Simulation summary

According to r2SCAN meta-GGA, Nb7B4C4 in Immm has a formation enthalpy of -0.76 eV per atom.
According to r²SCAN+U, CaLaCrVO6 in Pc has a formation enthalpy of -3.06 eV per atom.
According to r2SCAN meta-GGA, ScTi2N2 in R-3m, rhombohedral has a formation enthalpy of -1.70 eV per atom.
According to r2SCAN meta-GGA, Mn5Ga2Si in I4/mmm, tetragonal has a formation enthalpy of -0.21 eV per atom.
According to r²SCAN+rVV10, PbSnS2 in Pmc21 has a formation enthalpy of -0.60 eV per atom.
According to r2SCAN meta-GGA, Nb2NiSi2 in Immm, orthorhombic has a formation enthalpy of -0.77 eV per atom.
At the r²SCAN+rVV10 level, Tb5Te4 in I4/m shows a formation enthalpy of -1.29 eV per atom.
According to r2SCAN meta-GGA, Ca2P2Se6 in P21/c has a formation enthalpy of -1.06 eV per atom.
At the r2SCAN meta-GGA level, TbNiSb2 in P4/nmm, tetragonal shows a formation enthalpy of -0.77 eV per atom.
At the r2SCAN meta-GGA level, Ba5SbI4 in I4/m, tetragonal shows a formation enthalpy of -1.61 eV per atom.
According to r²SCAN+rVV10, ZrIr3Si2 in C2/m has a formation enthalpy of -0.90 eV per atom.
According to r2SCAN meta-GGA, ordered Hf0.5Zr0.5Ir in Amm2, orthorhombic has a formation enthalpy of -0.97 eV per atom.